DFT results

Task: estimate the ωB97X-D3(BJ) result for gaseous BCl2(hfac) (name: dichloro(hexafluoroacetylacetonato)borane).
Answer: O-B-O angle 107 degrees